PBEsol on r2SCAN geometries predicts that a lattice C atom given an initial recoil energy in SiC (No. 186) (4H stacking, struck atom on one of the non-equivalent sites with 4 Si first neighbours, 0 K cell of 192 atoms, knock-on direction [0.45 0.55 -1 0.12], tilted 26° from the vector to a bonded neighbour, C atom 3.0 Å ahead along the recoil line and 0.8 Å off it, individual trajectory with 51.4 eV initial kinetic energy) (remark: not checked against measurements) has a maximum potential energy along the trajectory relative to the perfect crystal of 37.90 eV. r2SCAN+rVV10 gives a C atom (in C4H12NO3Si; bonded to 3 H and C; one of 3 alike) of the adsorbed product of the step O-SiH2(NHtBu)* + O3 → O-SiH(NHtBu)(OOOH)* (earlier: SiH2(NHtBu)2 binds at O-H and loses NHtBu as tBuNH2) on α-cristobalite SiO₂(101) surface with 4.9 single silanol groups per nm² (surface coverage 0.61 nm⁻²) (remark: the product may have lower forms) a bond distance R(C–H) of 1.09 Å, an interatomic distance between bonded C atoms of 1.52 Å and a height h above the top non-H atom of the adsorbate-free slab of 3.3 Å. r2SCAN meta-GGA predicts that a Cr atom occupying a Zr lattice site in ordered Hf₀.₅Zr₀.₅O₂ (No. 65) has a closest chromium–oxygen distance, charge state +2 of 1.74 Å, a Cr off-site displacement, q = +2 of 0.24 Å, a closest chromium–oxygen distance, charge state -2 of 2.10 Å and a Cr off-site displacement, q = -2 of 0.00 Å. r2SCAN meta-GGA predicts that an O atom (bonded to 2 In, 1 Ga and 1 Zn; 2.91 Å from the defect) at interstitial H (charge -1; as a hydroxyl; nearest metals In at 2.6 Å, In at 2.7 Å, In at 2.7 Å, In at 2.7 Å and In at 2.7 Å) in amorphous In-Ga-Zn oxide (In:Ga:Zn = 4:1:1) (remark: not checked against measurements; a learned potential made the glass; the structure isn't a minimum in HSE06; it may ionize in a larger cell; metals trap two of the electrons, and in HSE06 such forms are almost never as stable as charge +1; without the cell's charged background, about 0.2 eV higher per unit of positive charge; with the core hole its sign may differ) has an O 1s BE shift (initial state only) vs. mean O BE of the defect-free film of 0.09 eV and an O 1s BE shift (initial state only, same atom, defective minus pristine) of 0.17 eV. rev-vdW-DF2 predicts that the band of the Ge-Si stretch of SiH2 bonded to C and Ge (one mode per cell) at the reacting site after the step SiH3CH3(g) → SiH2CH3* + H* (at two bonded surface atoms (bare Ge and bare Ge)) on otherwise H-passivated (110) surface of Si (A_cell = 1.3 nm²) (remark: the product may have lower forms; less sure, as it couples to atoms that were held) has a harmonic vibrational frequency of 323 cm⁻¹. PBEsol on HSE06 geometries predicts that Cd on Ga's site next to Si on Ga's site in wurtzite GaN (P63mc) (charge +1, spin 1/2, about C1 symmetry, nucleus: N with 3 Ga at 1.95 Å and 1 Cd at 2.27 Å, with the most spin) has an a_iso(¹⁴N) of 8.61 MHz, a ¹⁴N anisotropic hyperfine constant b (A∥ = a + 2b) of 13.2 MHz, a ¹⁴N nuclear quadrupole coupling constant of 1.23 MHz and an atomic spin population (Voronoi partitioning) of 0.278 electrons. HSE06 on r2SCAN geometries gives a Zn atom (bonded to 4 O at 1.90 to 2.07 Å) in amorphous mixed oxide of indium, gallium and zinc in the atomic proportions 1:3:6 (sample 6, generated by quenching, no defect introduced) (remark: such values missed their lab check; a learned potential made the glass) a C_Q(⁶⁷Zn) of -23.1 MHz. transition-state theory with Eckart tunneling on PBE0-D3(BJ)//ωB97X-D3(BJ) predicts that the insertion reaction HfF₄ + SiF₂ → Hf(SiF₃)F₃ in the gas phase (remark: the same calculation in ωB97M-V missed its lab check on rates; a lower saddle may exist; part of the path wasn't followed, so the barrier may be higher; a far lower saddle may exist; overstated, as the saddle lies below the reactants; may be far slower at low pressure; another path may be far faster) has a log10 of the high-pressure-limit rate constant (cm³ molecule⁻¹ s⁻¹) at 100 °C of -12.8, a log10 of the high-pressure-limit rate constant (cm³ molecule⁻¹ s⁻¹) at 200 °C of -12.9, a log10 of the high-pressure-limit rate constant (cm³ molecule⁻¹ s⁻¹) at 300 °C of -13.0 and a log10 of the high-pressure-limit rate constant (cm³ molecule⁻¹ s⁻¹) at 400 °C of -13.0. optB88-vdW//rev-vdW-DF2 predicts that MoH2Cp2 adsorbed on Mo(321) precovered with 1.8 (Cp) per nm² (lateral cell area: 1.67 nm²) (remark: the same calculation in rev-vdW-DF2 missed its lab check on clean surfaces; an adsorbate's ring lies on the surface, and has nearly left its metal; an adsorbed state may be short-lived; it may split as it lands) has an adsorption energy E_ads (negative = bound) of -3.11 eV and an adsorption energy relative to that on the clean surface (positive = destabilized) of 1.21 eV. GGA-PBEsol predicts that strontium and germanium co-doped zinc blende GaN, 4.17 at.% Sr and 4.17 at.% Ge on the cation sublattice (relaxed lattice parameters and positions (zero stress), one Ga₄₄Sr₂Ge₂N₄₈ SQS, no configurational averaging) (remark: not checked against measurements) has a lattice parameter a of 4.537 Å. PBEsol + Landauer transport predicts that Mo at the Σ9 (114)[1-10] symmetric tilt grain boundary in fcc Ir (substituting for Ir, 3.19 solute atoms per nm²) (remark: the same calculation in r2SCAN missed its lab check on pure metals' clean boundaries; a lower structure may exist; may not be converged) has an added area-specific resistance vs. the undoped boundary of 0.148 fΩ m², a resistance-area product of 0.691 fΩ m², an average probability of electron reflection of 58.8 % and a Landauer conductance per unit area of 0.8508 ×10¹⁵ S/m². r2SCAN+rVV10 gives polar orthorhombic (Pca21) HfO₂ with La on 6.25% of the cation sites and compensating vacancies on 1.56% of the O sites ((001) film, biaxial strain ε = 0%, one quasi-random cation arrangement in a Hf₃₀La₂O₆₃ cell) a mean Bader charge on La atoms of 2.14 e, a mean Bader charge on Hf atoms of 2.73 e and a mean Bader charge on O atoms of -1.36 e. HISS gives a single O vacancy in the near-interface region of an amorphous SiO₂/(2̄01)-oriented β-Ga₂O₃ structure (1.7 Å into the β-Ga2O3 from interface 1, at a site bonded to 3 Ga, Fermi level at the VBM of β-Ga2O3, against O2 molecules) (remark: one site in one model; not checked against measurements) a defect formation energy in charge state +1 of 0.75 eV and a defect formation energy in charge state 0 of 4.44 eV. rev-vdW-DF2 predicts that the band of the O-H stretch of OH bonded to two Zn (one mode per cell) at the reacting site after the step O-H* + O-SiH2(NHtBu)* → (O)2SiH2* + tBuNH2 (earlier: SiH2(NHtBu)2 binds at O-H and loses NHtBu as tBuNH2) on amorphous InGaZnO4 with 6.9 OH per nm² (1.2 nm² cell) (remark: such values missed their lab check in r2SCAN+rVV10; one small patch, and a learned potential made the glass; the product may have lower forms) has a harmonic vibrational frequency of 3638 cm⁻¹. RPBE//r2SCAN+rVV10 predicts that the reaction Ni* + 2 Htfac(g) → Ni(tfac)2(g) + H2(g) (tfac = trifluoroacetylacetonate) at the added Ni atom (originally bonded to 3 Ni) on Ni(111) with an adatom (1.30 nm² cell) (remark: not checked against measurements; another spin state is close in energy) has an overall reaction energy, normalized per atom removed of -0.41 eV. B2GP-PLYP-D3(BJ)//ωB97X-D3(BJ) gives the gas-phase dissociation Si(OMe)3(dmae) → Si(OMe)2(dmae) + OCH3 (dmae: 2-dimethylaminoethoxo) (remark: not checked against measurements) a BDE(0 K) of 5.15 eV.